With HSE, we obtain for RbNa2H3 in Immm, no. 71 (uniaxial [001] strain of +1.5%) a computed smallest direct gap of 4.135 eV, an energy relative to the unstrained cell of 0.387 meV/atom and a uniaxial stress, positive in tension of 0.442 GPa.
Calculations on ScIrPtSn in I-4m2, no. 119 with GGA-PBEsol yield a phonon-limited resistivity at 300 K of 27.6 μΩ cm.
Calculations on CuNb2Sb3 in P-4m2 with HSE (remark: without LO-TO splitting) yield a highest zone-center phonon frequency of 229 cm-1.
Calculations on Rh3Pt6Zn2Cd in C2/m, no. 12 with WC (remark: doubtful: it includes the strain energy of another functional's geometry) yield an energy of mixing from RhPt2Zn and RhPt2Cd in the Cmmm structure of 5.051 meV/atom.
With optB86b-vdW, we obtain for Zr6Ti4ZnAg in I4/mmm, no. 139 (remark: doubtful: it includes the strain energy of another functional's geometry) a formation energy of -0.03 eV/atom.
Calculations on LiScI4 in P2/m, no. 10 with GW (G0W0@HSE06) yield a computed band gap of 3.75 eV.
Calculations on CsKLi2ZrSe4 in P2, no. 3 (-3% axial strain along [100] at fixed cross-section) with DD-PBE0 yield a computed band gap of 4.06 eV.
With GGA-PBEsol, we obtain for Li3UO4 in I4/mmm a lowest optical phonon at the zone centre (negative if imaginary) of 172.5 cm⁻¹.
With MACE-MPA-0+D3(BJ) (machine-learned potential), we obtain for Hg2Ga2O5 in R3m, no. 160 a formation energy of -1.20 eV/atom.
With r2SCAN+SOC, we obtain for Sc2CuAl in Amm2, no. 38 a volume of 19.0 Å³/atom.
Calculations on Sc4MgAg in P4/mmm, no. 123 with r²SCAN yield a density of states within about 0.2 eV of the Fermi level of 1.677 states/eV per atom, a Drude plasma energy (mean over directions) of 3.261 eV, a Drude plasma energy (in the basal plane) of 3.685 eV, a Drude plasma energy (along c) of 2.182 eV, a resistivity times mean free path, ρλ (mean over directions) of 11.79 10⁻¹⁶ Ω m² and a resistivity times mean free path, ρλ (in the basal plane) of 9.602 10⁻¹⁶ Ω m².
Calculations on MgTiGa6 in P4/mmm, no. 123 with GGA-PBEsol yield a density of states within about 0.2 eV of the Fermi level of 0.396 states/eV per atom, a shear modulus (Hill average) of 35.37 GPa, a Young's modulus (Hill average) of 92.43 GPa, an elastic constant C11 of 126.3 GPa, an elastic constant C12 of 53.69 GPa and an elastic constant C13 of 53.81 GPa.